Simulation summary

At the HSE06 level, a Hg(Si) center in 4H-silicon carbide (No. 186) (minimum-energy configuration at every charge state) (remark: not checked against measurements) shows a minimum principal component of the elastic dipole tensor, charge state -2, Fermi level at the valence band maximum (positive for expansion) of 14.7 eV, a middle principal elastic dipole moment at charge -2, Fermi level at VBM (sign convention: positive expands the crystal) of 14.7 eV and a largest elastic dipole eigenvalue at charge -2, Fermi energy at the valence-band maximum (positive if the lattice expands) of 23.4 eV. At the PBEsol level, an Al(i) center in ferroelectric orthorhombic hafnium oxide (in the most stable geometry along its diffusion pathway) (remark: not checked against measurements) shows a minimum principal component of the elastic dipole tensor, charge state +1, Fermi level at the valence band maximum (positive for expansion) of 9.3 eV, a middle principal elastic dipole moment at charge +1, Fermi level at VBM (sign convention: positive expands the crystal) of 12.3 eV and a largest elastic dipole eigenvalue at charge +1, Fermi energy at the valence-band maximum (positive if the lattice expands) of 21.8 eV. At the DD-r2SCAN level, a Sn(Ga) center in IGZO (No. 10) (no cation disorder, lowest-energy defect geometry at each charge) (remark: not checked against measurements) shows a minimum principal component of the elastic dipole tensor, charge state +1, Fermi level at the valence band maximum (positive for expansion) of 7.5 eV, a middle principal elastic dipole moment at charge +1, Fermi level at VBM (sign convention: positive expands the crystal) of 8.8 eV and a largest elastic dipole eigenvalue at charge +1, Fermi energy at the valence-band maximum (positive if the lattice expands) of 13.7 eV. According to r2SCAN, the (V(Al)–Zr(Al)) defect complex in 2H-aluminum nitride (minimum-energy configuration at every charge state) (remark: not checked against measurements) has a minimum principal component of the elastic dipole tensor, charge state -1, Fermi level at the valence band maximum (positive for expansion) of -3.4 eV, a middle principal elastic dipole moment at charge -1, Fermi level at VBM (sign convention: positive expands the crystal) of 22.3 eV and a largest elastic dipole eigenvalue at charge -1, Fermi energy at the valence-band maximum (positive if the lattice expands) of 23.9 eV. At the r2SCAN level, a V(Si) center in c-silicon (minimum-energy configuration at every charge state) (remark: the spin is unsure) shows a minimum principal component of the elastic dipole tensor, charge state -1, Fermi level at the valence band maximum (positive for expansion) of -24.1 eV, a middle principal elastic dipole moment at charge -1, Fermi level at VBM (sign convention: positive expands the crystal) of -9.9 eV and a largest elastic dipole eigenvalue at charge -1, Fermi energy at the valence-band maximum (positive if the lattice expands) of -3.2 eV. At the HSE06 level, a Fe(Si) center in α-quartz silica (minimum-energy configuration at every charge state) (remark: the supercell may bias an open shell's anisotropy; not checked against measurements) shows a minimum principal component of the elastic dipole tensor, charge state -1, Fermi level at the valence band maximum (positive for expansion) of 0.6 eV, a middle principal elastic dipole moment at charge -1, Fermi level at VBM (sign convention: positive expands the crystal) of 1.7 eV and a largest elastic dipole eigenvalue at charge -1, Fermi energy at the valence-band maximum (positive if the lattice expands) of 6.2 eV. At the DD-r2SCAN level, the (H(i)–Si(Al)) defect complex in θ-alumina (minimum-energy configuration at every charge state) (remark: the pair may not be bound; not checked against measurements) shows a minimum principal component of the elastic dipole tensor, charge state +2, Fermi level at the valence band maximum (positive for expansion) of -4.8 eV, a middle principal elastic dipole moment at charge +2, Fermi level at VBM (sign convention: positive expands the crystal) of 2.5 eV and a largest elastic dipole eigenvalue at charge +2, Fermi energy at the valence-band maximum (positive if the lattice expands) of 6.5 eV. At the PBEsol level, a N(i) center in β-gallium oxide (No. 12) (in the most stable geometry along its diffusion pathway) (remark: a rival form or path lies close; not checked against measurements) shows a minimum principal component of the elastic dipole tensor, charge state +3, Fermi level at the valence band maximum (positive for expansion) of 4.9 eV, a middle principal elastic dipole moment at charge +3, Fermi level at VBM (sign convention: positive expands the crystal) of 8.5 eV and a largest elastic dipole eigenvalue at charge +3, Fermi energy at the valence-band maximum (positive if the lattice expands) of 20.0 eV. According to HSEsol, a Fe(i) center in wurtzite gallium nitride (No. 186) (minimum-energy configuration at every charge state) (remark: not checked against measurements) has a minimum principal component of the elastic dipole tensor, charge state +1, Fermi level at the valence band maximum (positive for expansion) of 9.9 eV, a middle principal elastic dipole moment at charge +1, Fermi level at VBM (sign convention: positive expands the crystal) of 16.6 eV and a largest elastic dipole eigenvalue at charge +1, Fermi energy at the valence-band maximum (positive if the lattice expands) of 16.6 eV.